scalar-relativistic ωB97M-V gives an isolated Rh⁰–Cs⁰ atom pair (lowest-energy electronic solution found, vs. two non-interacting atoms) (remark: not checked against measurements) an interaction energy ΔE_int at 0.35 Å of 9123.5 eV, an interaction energy ΔE_int at 0.4 Å of 6321.1 eV, an interaction energy ΔE_int at 0.45 Å of 4573.9 eV, an interaction energy ΔE_int at 0.5 Å of 3393.7 eV, an interaction energy ΔE_int at 0.6 Å of 1923.9 eV and an interaction energy ΔE_int at 0.7 Å of 1114.6 eV.
r2SCAN gives titanium (space group P63/mmc) (under uniaxial tension along [2-1-10], all other stress components relaxed) (remark: in r2SCAN the structure is unstable, or nearly so, even before it's strained; sensitive to the electronic smearing) a true stress at 1% elongation of 1.33 GPa, a true stress at 2.5% elongation of 3.10 GPa, a true stress at 5% elongation of 4.89 GPa, a true stress at 6.2% elongation of 5.09 GPa and a true stress at 7.5% elongation of 4.95 GPa.
rev-vdW-DF2 predicts that the H-transfer step from adsorbed CH3CH2CH2CH to the Ru(0001) surface, CH3CH2CH2CH* → CH3CH2CH2C* + H* (remark: this method missed its lab check) has an activation energy from the adsorbed reactant of 0.02 eV.
r2SCAN predicts that a Ga atom (bonded to 5 O; 3.51 Å from the defect) at an O vacancy (charge 0; the missing O was bonded to 3 In and 1 Ga; nearest metals Ga at 1.7 Å, In at 2.0 Å, In at 2.5 Å, In at 2.7 Å and In at 3.2 Å) in non-crystalline In-Ga oxide of metal composition In:Ga = 1:1 (remark: such values missed their lab check; a learned potential made the glass; it may ionize in a larger cell) has a ⁷¹Ga NMR quadrupolar coupling parameter C_Q of 18.0 MHz and an asymmetry η_Q of the quadrupole coupling tensor of 0.79.
r2SCAN predicts that tetragonal P42/nmc HfO2 with In and Ta substituting 12.5% and 12.5% of the cations, respectively (unstressed, disorder represented by a single Hf24In4Ta4O64 quasirandom cell) (remark: the same calculation in r2SCAN+rVV10 missed its lab check; the tetragonal cell is distorted, and is tetragonal only on average) has a tr(ε^S)/3 (static, relative) of 57.3, a smallest eigenvalue of the static ε_r tensor at zero strain change of 17.5, an ε_2^S (static, ε_1^S ≤ ε_2^S ≤ ε_3^S, principal values) of 46.1 and a highest principal static relative permittivity at constant strain of 108.3.
rev-vdW-DF2 predicts that an ordered monolayer of the phosphonic acid C18H39O3P (R-PO(OH)2 → RPO3* + H2, R = octadecyl) on unfunctionalized TiN(100) (2-molecule cell, 4.48 molecules/nm²) (remark: this kind of calculation missed its lab check; such changes were mostly too negative; includes a rearrangement of the surface) has a work function shift relative to the uncoated surface of 0.60 eV.
HSE06 on r2SCAN geometries predicts that an O atom (bonded to 1 In, 1 Ga and 1 Zn; to 1 In, 1 Ga and 2 Zn without the defect; 2.86 Å from the defect) at an O vacancy (charge 0; the missing O was bonded to 1 In and 2 Zn; nearest metals Zn at 1.4 Å, In at 1.7 Å, Zn at 1.8 Å, In at 3.2 Å and Zn at 3.5 Å) in a-InGaZnO4 (cooling rate 270 K/ps) (remark: such values missed their lab check; a learned potential made the glass; the structure isn't a minimum in HSE06; the sign means little, as η is near 1) has an electric quadrupole coupling constant C_Q of the O-17 nucleus of -5.14 MHz.
ωB97X-D3(BJ) predicts that gaseous In(MeCp)Me⁺ (singlet, cation of: methyl(methylcyclopentadienyl)indium) has a zero-point energy correction of 4.048 eV.
r2SCAN on r2SCAN+rVV10 geometries gives the reaction B-O + NH3 → B-NH2 + H-O of one molecule with one B-O bond in Si30B8O72 model of borosilicate glass with four B for every 15 Si (one representative 1.36 Å B–O bond in a 145° B–O–Si linkage, with 3 O ligands on the attacked B and 1 B and 1 Si on the leaving O) (remark: the same calculation in r2SCAN+rVV10 missed its lab check on reaction energies; the glass is a bond-switching model) a ΔE_r with respect to the isolated gas molecule and the empty glass host (exothermic if < 0) of 0.49 eV.
ωB97X-D3(BJ) gives the gas-phase reaction WCl5 + Si(O)(OSiH3)2 → W(OSiCl(OSiH3)2)Cl4 (second reactant: a molecular model of a silanone, which is an Si=O; surface modeled: silica) a change in entropy from reactants to products at 298 K and 1 bar of -189.8 J/(mol K) and a change in zero-point energy on reaction of 7.7 kJ/mol.
r2SCAN predicts that interstitial oxygen in amorphous indium gallium zinc oxide (In:Ga:Zn = 2:1:2) (charge 0, as a peroxide ion, with O bonded to Ga at 2.05 Å, In at 2.24 Å, and O bonded to Ga at 1.91 Å, In at 2.21 Å) (remark: a learned potential made the glass) has an oxygen–oxygen bond length of 1.490 Å, a highest harmonic vibrational frequency of the defect atoms (host fixed) of 858 cm^-1 and an avg. Bader charge per atom of that O of -0.71 e.
scalar-relativistic LDA gives an isolated Cs⁰–La⁰ atom pair (lowest-energy electronic solution found, vs. two non-interacting atoms) (remark: not checked against measurements) an interaction energy ΔE_int at 0.8 Å of 792.2 eV, an interaction energy ΔE_int at 0.9 Å of 509.1 eV, an interaction energy ΔE_int at 1 Å of 338.7 eV, an interaction energy ΔE_int at 1.1 Å of 234.4 eV, an interaction energy ΔE_int at 1.2 Å of 166.1 eV and an interaction energy ΔE_int at 1.3 Å of 119.3 eV.
r2SCAN+rVV10 gives a rutile cell of 8 TiO2 formula units with 2 Ti replaced with Al and 1 O atom removed ((101) film held at 50% of the full epitaxial strain for an IrO2 substrate, most favorable configuration found, space group P1, ideal rutile coordinate system) (remark: this method missed its lab check; r2SCAN+rVV10 missed a lab check of how strain shifts anatase's soft mode; undoped rutile TiO2 comes out much too soft) a soft TO mode frequency for E ∥ a of 275 cm^-1, a frequency of the soft mode polarized along b of 275 cm^-1, an ω_soft (E ∥ c) of 131 cm^-1, a fraction of the a-axis ionic permittivity due to the soft mode of 0.15, a soft-mode fraction of the ionic dielectric tensor component ε_ion,bb of 0.15 and a relative contribution of the soft mode to the lattice dielectric constant along c of 0.24.
transition-state theory on RPBE//r2SCAN+rVV10 gives the reaction Si2Cl6(g) → Si2Cl5* + Cl* (dissociative adsorption) at two bonded surface atoms (bare Si and bare Si) on H-terminated Si(110) (except at the reaction site) (cell area 1.25 nm²) (remark: r2SCAN+rVV10 missed its lab check on barriers) a log10 of the reaction rate per free site (s⁻¹) from the gas phase at 1 Torr and 400 °C of -6.6, a log10 of the reaction rate per free site (s⁻¹) from the gas phase at 1 Torr and 600 °C of -5.0, a log10 of the reaction rate per free site (s⁻¹) from the gas phase at 1 Torr and 800 °C of -4.0 and a log10 of the reaction rate per free site (s⁻¹) from the gas phase at 1 Torr and 1000 °C of -3.2.
r2SCAN gives Tl at the Σ7 (321)[-111] symmetric tilt grain boundary in fcc Au (most stable site, one solute atom per 0.95 nm²) a d_min(Tl-Au) at the Tl solute of 2.78 Å, a net Bader charge of the Tl solute of 0.56 e and a Voronoi volume of the Tl solute of 20.5 Å³.
HSE06 gives the B(Al)–V(Al) pair in wurtzite aluminum nitride (charge 0, spin 3/2, about C1 symmetry, nucleus: N with 1 B at 1.59 Å and 2 Al at 1.93 to 1.94 Å, with the most spin) a smallest-magnitude principal value of the ¹⁴N hyperfine tensor of -2.31 MHz, an intermediate-magnitude principal value of the ¹⁴N hyperfine tensor of -2.49 MHz, a largest-magnitude principal component of the nitrogen-14 hyperfine interaction of 34.5 MHz and a core polarisation term of the ¹⁴N isotropic HFCC of -12.4 MHz.